First-principles data

When the reaction CCH2CH2CCCHCHC* + O* → CCHCH2CCCHCHC* + OH* on Ru(0001) is calculated with optB88-vdW//rev-vdW-DF2 (remark: the same calculation in rev-vdW-DF2 missed its lab check), the activation barrier from the separately adsorbed reactants is 1.75 eV. We ran rev-vdW-DF2 on the reaction CH2CHCHCH2* + O* → CH2CHCCH2* + OH* on Rh(211) (remark: this method missed its lab check) and found that its activation barrier from the separately adsorbed reactants is 1.68 eV. We ran rev-vdW-DF2 on the elementary step H₂O* + Br* → HBr* + OH* on Mo(111) (remark: this method missed its lab check; the saddle is mainly another motion than the bond's breaking) and found that its activation barrier from the separately adsorbed reactants is 1.51 eV. When the elementary step hfac* + H₂O₂* → H(hfac)* + OOH* over Ir(111) (Hhfac: hexafluoroacetylacetone (enol), hfac: hexafluoroacetylacetonate) is calculated with rev-vdW-DF2 (remark: this method missed its lab check; a lower minimum lies just before the saddle; the top lies below the separated reactants or products), the activation barrier from the separately adsorbed reactants is -0.09 eV.